When bcc Mo(100) with 8.2 N atoms per nm², deposited at random and annealed (mean of 2 samples, 159 Å² surface cell) is calculated with r²SCAN (remark: the bare face reconstructs in this cell), the mean Mo-N bond length between added atoms and substrate is 2.16 Å.